Computed values

Calculations on CsCa(CO₃)F in P6̄2m, no. 189 with r²SCAN (remark: signs depend on the cell's orientation) yield an electro-optic coefficient r11 of -1.78 pm/V.